crystal; symmetry; functional; result
Na2Se2O7; P-1; DFT (r2SCAN); "hole mass (at 17° from [10−1]) 5.7 m_e; hole mass (at 2° from [111]) 9.8 m_e; hole mass (at 9° from [1−10]) 23 m_e"
RbCeNiSe3; Cmcm; r2SCAN+rVV10; volume 27.6 Å³/atom
TbCuB5O10; Ibam; r2SCAN+U; "electrons per atom (filled shells, Tb 5d) 1.1; band centre from the valence band top (filled shells, Tb 5d) -3.79 eV; electrons per atom (filled shells, Cu 3d) 9.2; band centre from the valence band top (filled shells, Cu 3d) -3.04 eV; electrons per atom (filled shells, B 2p) 1.1; band centre from the valence band top (filled shells, B 2p) -5.59 eV"
Sr2Rh4Sn3As; P-4m2; DFT (r2SCAN); volume 21.4 Å³/atom
Ni2Zn; P-3m1; DFT (r2SCAN); "states at the Fermi level per eV per atom of its element (Ni 3d) 0.57; states at the Fermi level per eV per atom of its element (Zn 3d) 0.011"
Pt2AuB; R3m; DFT (r2SCAN); calculated band gap 0.00 eV
Ba2LaOsO6; C2/m; DFT (r2SCAN); "nearest neighbours (Os–O) 1.97 Å; nearest neighbours (La–O) 2.36 Å; nearest neighbours (Ba–O) 2.76 Å"
SrCaCu2P2; P-3m1; DFT (r2SCAN); bulk modulus 76 GPa
CaIr2Ga2; I4/mmm; DFT (r2SCAN); "elastic constant (C11) 192 GPa; elastic constant (C12) 75.5 GPa; elastic constant (C13) 92.4 GPa; elastic constant (C33) 164 GPa; elastic constant (C44) 40.6 GPa; elastic constant (C66) 67.2 GPa"
Sr3Cu2Ga7; R-3m; DFT (r2SCAN); "mean Bader basin volume (Sr) 19.0 Å³; mean Bader basin volume (Cu) 16.2 Å³; mean Bader basin volume (Ga) 21.7 Å³"
C22H10O4; P-1; r2SCAN+rVV10; "mean Bader basin volume (C) 9.7 Å³; mean Bader basin volume (H) 6.3 Å³; mean Bader basin volume (O) 17.5 Å³"
La2Cu3InSn4; P-4m2; DFT (r2SCAN); "electrons per atom (filled shells, Sn 5p) 3.0; band centre from the Fermi level (filled shells, Sn 5p) -3.23 eV"